Q: What does GLLB-SC give for Cd₇HgTe₈ (P3m1, trigonal)?
A: The calculated band gap is 0.9 eV.

Task: estimate the PET-OMAD-S+D3(BJ) (machine-learned potential) result for CsKNa2Te2 (P-3m1).
Answer: volume 33 Å³ per atom

Q: What does MACE-MPA-0 (machine-learned potential) give for L12 TiCo3 (Pm-3m) (+1.5% biaxial strain in the (001) plane, other dimensions held) (remark: without LO-TO splitting)?
A: The top optical phonon is 266 cm⁻¹.

Q: What does HISS+SOC give for Mg2AuCu (P4/mmm)?
A: The calculated band gap is 0.0 eV.

Task: estimate the EV93 result for TaCu3 (Pm-3m).
Answer: density of states within about 0.2 eV of the Fermi level 1.455 states/eV per atom and mean Fermi velocity 2.390 10⁵ m/s

Q: What does PBEsol give for Co₃Si (Pm3̄m, cubic) ((111)-plane biaxial strain: +1.5%, cell clamped out of plane)?
A: The net moment is 0.3 μB per atom.

Task: estimate the HSE06+D3(BJ) result for CdSbO₂F (P2₁/m, monoclinic) (remark: doubtful: the cell is unstable against strain in DFT).
Answer: bulk modulus 61 GPa

Q: What does MACE-MPA-0 (machine-learned potential) give for Ba₂Au₂Sn (Immm, orthorhombic) (-3% (100) biaxial strain)?
A: The energy relative to the unstrained cell is 10.17 meV/atom and the mean in-plane stress, positive in tension is -1.810 GPa.